Computed values

| Formula | Symmetry | Case | Method | Remark | Result |
|---|---|---|---|---|---|
| Y2CH2 | P-3m1 | r2SCAN structure | PBEsol + Boltzmann transport with a constant mean free path | the same calculation in r2SCAN missed its lab check; the mean Hall coefficient's sign depends on the scattering that is assumed | ordinary Hall coefficient for B ∥ a and ω_cτ ≪ 1 at 295 K (R_H < 0 for electrons) -22.8 ×10⁻¹⁰ m³/C; weak-field ordinary Hall constant at 295 K for a c-axis field (positive if hole-like) -13.9 ×10⁻¹⁰ m³/C; 295 K ordinary Hall coeff. (low field, avg. over directions, − for electrons, + for holes) -19.9 ×10⁻¹⁰ m³/C |
| gas-phase reaction Si(NMe2) → Si + NMe2 | - | - | a collision-limit estimate on ωB97M-V//PBE0-D3(BJ) | not checked against measurements | common logarithm of an upper bound on the high-pressure-limit rate constant in s⁻¹ at 200 °C -25.1; common logarithm of an upper bound on the high-pressure-limit rate constant in s⁻¹ at 300 °C -17.7; common logarithm of an upper bound on the high-pressure-limit rate constant in s⁻¹ at 400 °C -12.5 |
| β-Si3N4(0001) with 6.0 OH/nm² and 6.0 NH/nm² | - | reaction O-[C3H9Si]* + Hf(NMe2)4 → O-Hf(NMe2)3* + [C3H9Si]NMe2 (Hf(NMe2)4 = tetrakis(dimethylamido)hafnium) at a full inhibitor layer of (dimethylamino)trimethylsilane (bound by SiMe3(NMe2) + H* → SiC3H9* + C2H7N; 2.0 per nm²), less one molecule per cell,, 1.50 nm² cell, gas at 10 Pa | transition-state theory on ωB97M-V//r2SCAN+rVV10 | not checked against measurements; an unconfirmed saddle; the slab has a lower form; with estimated vibrations | log10(k/s⁻¹) from the adsorbed state at 250 °C -11.5 |
| clean (110) facet of W | - | bis(cyclopentadienyl)dimethylhafnium adsorbed on a full inhibitor layer of ethanol (bound by EtOH → C2H5O* + ½ H2; 6.7 per nm²), 1.48 nm² cell, gas at 10 Pa | transition-state theory on rev-vdW-DF2//r2SCAN+rVV10 | not checked against measurements; with estimated vibrations | log10 of the equilibrium fractional coverage by the intact molecule at 250 °C, ignoring reactions -9.6 |
| amorphous indium-gallium oxide (3:1 In:Ga) | - | In atom (bonded to 5 O; 3.69 Å from the defect) at an O vacancy (charge 0; the missing O was bonded to 3 In; nearest metals In at 1.7 Å, In at 2.0 Å, In at 2.1 Å, In at 3.7 Å and In at 3.7 Å) | HSE06 on r2SCAN geometries | such values missed their lab check, which had only other elements; a learned potential made the glass; the structure isn't a minimum in HSE06; it may ionize in a larger cell | C_Q (e²qQ/h) of ¹¹⁵In -271 MHz |
| amorphous indium-zinc oxide (1:2 In:Zn) | - | In atom (bonded to 6 O; 3.63 Å from the defect) at an O vacancy holding two H (charge +2; as one H on metal and a hydroxyl; the missing O was bonded to 2 In and 2 Zn; nearest metals Zn at 1.9 Å, In at 2.0 Å, In at 2.3 Å, Zn at 3.0 Å and Zn at 3.5 Å) | LAK on r2SCAN geometries | such values missed their lab check, which had only other elements; a learned potential made the glass | C_Q (e²qQ/h) of ¹¹⁵In -169 MHz |
| gas-phase reaction WI → W + I | - | - | ωB97M-V//PBE0-D3(BJ) | a ground state's spin is unsure | BDE_298 270.4 kJ/mol; reaction free energy at 298 K and 1 bar 245 kJ/mol; reaction free energy at 500 K and 1 bar 227 kJ/mol; reaction free energy at 700 K and 1 bar 209 kJ/mol |
| the gas-phase dissociation CF3CO⁻ → CF2CO + F⁻ | - | parent molecule: trifluoroacetyl radical | ωB97M-V//ωB97X-D3(BJ) | not checked against measurements | dissociation energy at 0 K 2.10 eV |